- CdHgSTe (Pmm2): r2SCAN+rVV10 formation energy -0.4 eV/atom
- YZrIn2 (Fm-3m): rev-vdW-DF2 formation energy -0.3 eV/atom